We ran r²SCAN + SOC on MnFe3P2 (Pmc21) and found that its orbital magnetic moment of manganese with spins along the a axis is 0.021 μ_B and its local orbital moment on Mn for spin quantisation along the c axis is 0.019 μ_B.
We ran r²SCAN + SOC on orthorhombic Ir1 Mn3 V4 (Pmmm) and found that its m_orb(Ir) for M ∥ b is 0.090 μ_B and its orbital magnetic moment of iridium with spins along the a axis is 0.076 μ_B.